First-principles data

cubic Rh4AcCa in F-43m
functional: PBE
density: 9.78 g/cm³
energy above competing phases: -6 meV/atom
cohesive energy: 5.23 eV/atom
states at Fermi level: 0.85 per eV per atom

trigonal LiAlTe2O6 in P3m1
functional: r2SCAN
density: 4.84 g/cm³
energy above competing phases: 22 meV/atom
cohesive energy: 4.50 eV/atom

tetragonal CsB3O5 in P41212
functional: r2SCAN
density: 2.88 g/cm³
energy above competing phases: 27 meV/atom
cohesive energy: 6.28 eV/atom
experimental value: CsB3O5 (P212121): density = 3.357 g/cm³ (single crystal, calculated from X-ray cell)

trigonal CdLu2O2Br4 in P-3m1
functional: r2SCAN
density: 6.40 g/cm³
energy above competing phases: 15 meV/atom
cohesive energy: 4.75 eV/atom

trigonal V2PbO6 in P-31m
functional: r2SCAN
density: 5.91 g/cm³
energy above competing phases: 67 meV/atom
cohesive energy: 5.48 eV/atom
experimental value: V2PbO6 (Pnma): density = 5.88 g/cm³

half-Heusler PdTiSb
functional: PBE
density: 7.52 g/cm³
energy above competing phases: 49 meV/atom
cohesive energy: 4.38 eV/atom
states at Fermi level: 1.75 per eV per atom

tetragonal CdBrF in P4/nmm
functional: r2SCAN
density: 5.92 g/cm³
energy above competing phases: 70 meV/atom
cohesive energy: 2.80 eV/atom

rhombohedral Zn2CdTeO6 in R3
functional: r2SCAN
density: 6.87 g/cm³
energy above competing phases: 66 meV/atom
cohesive energy: 3.69 eV/atom

orthorhombic Ba3N4 in Immm
functional: r2SCAN+rVV10
density: 4.73 g/cm³
energy above competing phases: 41 meV/atom
cohesive energy: 4.37 eV/atom
states at Fermi level: 0.55 per eV per atom

tetragonal NbBaO2N in P4mm
functional: r2SCAN
density: 6.26 g/cm³
energy above competing phases: 25 meV/atom
cohesive energy: 6.31 eV/atom

rock-salt ZrN in Fm-3m
functional: PBEsol
density: 7.41 g/cm³
states at Fermi level: 0.33 per eV per atom
experimental value: density = 7.09 g/cm³ (fcc)

rhombohedral TlLi3F6 in R3
functional: r2SCAN
density: 5.21 g/cm³
energy above competing phases: 39 meV/atom
cohesive energy: 3.90 eV/atom

trigonal Cd2CaBr6 in P-31m
functional: r2SCAN+rVV10
density: 4.59 g/cm³
energy above competing phases: 10 meV/atom
cohesive energy: 2.98 eV/atom

tetragonal KF3 in P4/mbm
functional: r2SCAN+rVV10
density: 2.63 g/cm³
energy above competing phases: 24 meV/atom
cohesive energy: 2.49 eV/atom

tetragonal Ir5Lu6Li16Na9 in P4mm
functional: r2SCAN
density: 4.49 g/cm³
energy above competing phases: 28 meV/atom
cohesive energy: 2.96 eV/atom
states at Fermi level: 0.44 per eV per atom

Te2SeO7 in Pmn21
functional: r2SCAN+rVV10
density: 4.92 g/cm³
energy above competing phases: 37 meV/atom
cohesive energy: 3.70 eV/atom
experimental value: density = 4.82 g/cm³ (directly measured density, not X-ray)

monoclinic TaAlO4 in C2/m
functional: r2SCAN+rVV10
density: 6.44 g/cm³
energy above competing phases: 28 meV/atom
cohesive energy: 7.15 eV/atom
experimental value: TaAlO4 (alumotantite, Pbcn): density = 7.47 g/cm³

NaAlSe2 in Fdd2
functional: r2SCAN+rVV10
density: 3.46 g/cm³
cohesive energy: 3.78 eV/atom

Li2PbCl6 in R3
functional: r2SCAN+rVV10
density: 3.54 g/cm³
energy above competing phases: 46 meV/atom
cohesive energy: 3.01 eV/atom

cubic Pd3NaH in Pm-3m
functional: PBE
density: 8.42 g/cm³
energy above competing phases: 43 meV/atom
cohesive energy: 3.01 eV/atom
states at Fermi level: 0.78 per eV per atom

hexagonal ZnLi2Ge in P63/mmc
functional: r2SCAN+rVV10
density: 3.95 g/cm³
energy above competing phases: -34 meV/atom
cohesive energy: 2.62 eV/atom
states at Fermi level: 0.08 per eV per atom
experimental value: ZnLi2Ge (low-temperature β, Li2ZnSi type, P-3m1): density = 3.77 g/cm³ (X-ray density, X-ray diffraction)

CaFe2Si2 in I4/mmm
functional: r2SCAN
density: 4.42 g/cm³
states at Fermi level: 0.40 per eV per atom

Pt3PbP in P4mm
functional: PBEsol
density: 15.29 g/cm³
states at Fermi level: 0.61 per eV per atom

monoclinic SnP in P2/m
functional: r2SCAN+rVV10
density: 4.90 g/cm³
cohesive energy: 3.55 eV/atom
states at Fermi level: 0.06 per eV per atom
experimental value: SnP (hexagonal): density = 4.98 g/cm³ (298 K)